Task: estimate the r2SCAN+rVV10 result for Fm-3m Ag(100) on P-3m1 BaMg2Sb2(10-11), fit 3.
Answer: closest atomic contact across the interface 2.68 angstrom and dipole-induced potential shift at the interface 1.21 eV

Q: What does r2SCAN+rVV10 give for a film of LaMg (110) on SrHg (110)?
A: The separation work is 1.69 J/m², the closest atomic contact across the interface is 3.26 angstrom and the work function difference (LaMg minus SrHg) is 0.386 eV.

Task: estimate the r2SCAN+rVV10 result for a film of Cu (100) on cubic ZnS (100) (remark: this method failed a lab check: work of separation).
Answer: separation work 1.59 J/m²

Task: estimate the HSE06 with r2SCAN's spin-orbit shift result for MoS2/MoSe2 bilayer.
Answer: computed bandgap of MoSe2 1.79 eV and computed bandgap of MoS2 2.07 eV